Simulation summary

Task: estimate the HSE03+SOC result for a nanosheet of WReSSe3 (Pmn21) (1 layer) (remark: doubtful: the cells may differ in a second way, such as a distortion that only some of them made, so their differences needn't come from the stated change).
Answer: density of electronic states g(E) within roughly 0.2 eV on either side of the Fermi level 0.397 states/eV per atom

Task: estimate the LDA result for a (110) slab of SrCaPtAu (about 8 Å thick, with Pd for the outermost Au) (remark: doubtful).
Answer: density of electronic states g(E) within roughly 0.2 eV on either side of the Fermi level 0.308 states/eV per atom

Q: What does r2SCAN give for Ta2MnFe (P4/mmm)?
A: The density of electronic states g(E) within roughly 0.2 eV on either side of the Fermi level is 0.579 states/eV per atom, the mean Fermi velocity ⟨vF⟩ is 3.702 10⁵ m/s, the spin polarization near EF is 59.76 % and the largest local magnetic moment (spin contribution) is 1.511 μB.

Task: estimate the r2SCAN result for LaIrRhSnP (P4/nmm).
Answer: density of electronic states g(E) within roughly 0.2 eV on either side of the Fermi level 0.359 states/eV per atom

Task: estimate the PBEsol result for Mo2GaC MAX phase (P63/mmc).
Answer: density of electronic states g(E) within roughly 0.2 eV on either side of the Fermi level 0.558 states/eV per atom

Task: estimate the WC result for Li3PrSb2 (P-3m1).
Answer: density of electronic states g(E) within roughly 0.2 eV on either side of the Fermi level 2.721 states/eV per atom, spin polarization near EF 99.55 % and largest local magnetic moment (spin contribution) 2.087 μB

Q: What does r2SCAN give for the (110) surface plane of CoPt2 (I4/mmm) (5.7 Å film)?
A: The density of electronic states g(E) within roughly 0.2 eV on either side of the Fermi level is 0.948 states/eV per atom, the spin polarization near EF is -36.42 % and the largest local magnetic moment (spin contribution) is 2.349 μB.

Task: estimate the MGGAC result for a (0001) film of Ni2Sn3 (about 12 Å thick, with Ge for the outermost Sn) (remark: doubtful).
Answer: density of electronic states g(E) within roughly 0.2 eV on either side of the Fermi level 0.455 states/eV per atom

Q: What does r2SCAN give for the (100) surface of ZrTi4Ir (C2/m) (16.1 Å film)?
A: The density of electronic states g(E) within roughly 0.2 eV on either side of the Fermi level is 1.061 states/eV per atom.

Task: estimate the r²SCAN+SOC result for the (010) surface of TiIr5 (Cmmm) (11.6 Å film).
Answer: density of electronic states g(E) within roughly 0.2 eV on either side of the Fermi level 0.914 states/eV per atom

Task: estimate the HSE06 result for a (001) slab of Fe4Co3 (about 10 Å thick ({100} on the underlying cubic axes), with Mn for the outermost Fe).
Answer: density of electronic states g(E) within roughly 0.2 eV on either side of the Fermi level 0.126 states/eV per atom, spin polarization near EF 76.99 % and largest local magnetic moment (spin contribution) 4.002 μB

Q: What does HSE12s give for a (10-10) slab of Co2Ni2Cu (about 8 Å thick (on the ordered crystal's own axes), with Ir for the outermost Ni)?
A: The density of electronic states g(E) within roughly 0.2 eV on either side of the Fermi level is 0.251 states/eV per atom, the spin polarization near EF is 4.24 % and the largest local magnetic moment (spin contribution) is 2.292 μB.